We ran PET-OMAD-S (machine-learned potential) on ilmenite-type magnesium metagermanate (uniaxial [0001] strain of +1%, laterally clamped) and found that its ΔE vs. the undeformed cell is 0.834 meV atom⁻¹ and its σ_uniaxial (tensile > 0) is 2.715 GPa.
When NiCuAl2 (Imm2) is calculated with EAM (force field) (remark: doubtful: it relaxed to a cell whose proportions differ from the given one's by over 8%), the cell volume per atom is 14.1 A^3/atom.
We ran PBEsol+SOC on vanadium(III) oxyfluoride (P4₁2₁2) and found that its density of states within about 0.4 eV of the Fermi energy is 0.677 states/eV per atom, its highest spin magnetic moment among all atomic sites is 1.929 μ_B and its largest absolute orbital contribution to an atom's magnetic moment is 0.041 μ_B.
We ran GGA-PBEsol on CoPtNi4Al8 (P2/m) and found that its formation energy per atom is -0.67 eV atom⁻¹.